First-principles data

We ran HSE06, as a correction to r2SCAN+rVV10 on the orthorhombic InNHF(120) surface (Pmn2$_1$, no. 31) (remark: a learned potential puts a cut that couldn't be used 0.19 J/m² lower) and found that its HSE06 E$_{vac}$ − E$_{VBM}$ at the most stable surface is 7.09 eV and its HSE06 electron affinity is 4.66 eV. We ran HSE06, as a correction to r2SCAN+rVV10 on the monoclinic Mo$_5$W$_4$Se$_{20}$S$_{10}$(001) surface (C2, no. 5) and found that its HSE06 E$_{vac}$ − E$_{VBM}$ at the most stable surface is 5.82 eV and its HSE06 electron affinity is 3.89 eV. When the (001) surface of Ruddlesden–Popper Sr3Ti2O7 (I4/mmm) is calculated with HSE06, with the vacuum from r2SCAN, the HSE06 E$_{vac}$ − E$_{VBM}$ at the most stable surface is 4.64 eV and the HSE06 electron affinity is 1.20 eV. We ran HSE06, as a correction to r2SCAN+rVV10 on the monoclinic Cd$_3$S$_3$HCl(001) surface (P2$_1$/m, no. 11) and found that its HSE06 E$_{vac}$ − E$_{VBM}$ at the most stable surface is 6.73 eV and its HSE06 electron affinity is 3.96 eV.